compound & space group & theory & remark & TO phonon at Γ [cm⁻¹] & experiment \\
\hline
LiF (lithium fluoride) & - & LAK & - & 327 & zone-centre TO phonon = 308 cm⁻¹ (table mostly at 300 K) \\
zincochromite (zinc chromite) & - & r2SCAN+D3 & the highest polar mode's & 616 & - \\
chalcopyrite silver gallium sulfide & - & B3LYP & the highest polar mode's & 337 & - \\
fluorite-type SrCl2 & Fm-3m & GGA-PBE & - & 126 & zone-centre TO phonon = 147 cm⁻¹ (fluorite) \\